HfNbMo$_{2}$N$_{4}$ in P3m1, neutral Nb-on-Hf antisite defect, 32-atom supercell, elemental reference states / PET-OMat-S (machine-learned potential) / formation enthalpy: 1.2 eV